## Co(0001) (one adatom), added Co atom (originally bonded to 3 Co) carrying 2 acac, 1.31 nm² slab cell
r²SCAN+rVV10 results
remark: a state may be metastable; crowded by its periodic images
QTAIM charge of the Co atom: 0.98 e
net Bader charge of all ligands: -2.70 e
displacement of the Co atom toward the vacuum: 0.18 Å
minimum Co-surface bond length: 2.32 Å
number of surface atoms still bonded to the Co atom: 4

## CoCl2 (10-14) surface, top Co atom (originally bonded to 5 Cl) carrying 1 THF, 1.49 nm² slab cell
r²SCAN+rVV10 results
QTAIM charge of the Co atom: 1.27 e
net Bader charge of all ligands: 0.08 e
displacement of the Co atom toward the vacuum: 0.30 Å
minimum Co-surface bond length: 2.40 Å
number of surface atoms still bonded to the Co atom: 5